DFT results

crystal; space group; system; functional; mean surface energy γ [J/m2]; average of the principal surface stresses (mean of both faces, tension positive) [N/m]
Bi4O4Se3; Amm2, #38; (102) surface plane, terminated by O over Bi and, on the other side, terminated by Se over O; DFT (r2SCAN); 0.49; 0.9
Pr-Ti-Al compound PrTi2Al20; Fd-3m, #227; (100) surface plane, terminated by 4 Al over Al and, on the other side, terminated by 2 Al over PrAl4; DFT (r2SCAN); 1.26; 2.2
Ag2HgSiSe2S2; C2; (001) surface, ending in half a plane of Hg over Se; DFT (r2SCAN); 0.28; 0.1
Y4Si3; I-43d; (110) surface, ending in Si over YSi and, on the other side, ending in YSi over 2 Y; DFT (r2SCAN); 1.49; 0.3